DFT results

ωB97X-D3(BJ) predicts that the gas-phase protolysis Pt(MeCp)(CH3)2(OH) + H2O → Pt(MeCp)(CH3)(OH)2 + CH4 has a Pt-O distance (new bond in the first product) of 1.98 Å, a Pt-O Mayer bond order (new bond in the first product) of 0.81, a Hirshfeld charge on the Pt in the first product of 0.59 e, a H-C distance (new bond in the second product) of 1.10 Å and a H-C Mayer bond order (new bond in the second product) of 1.00.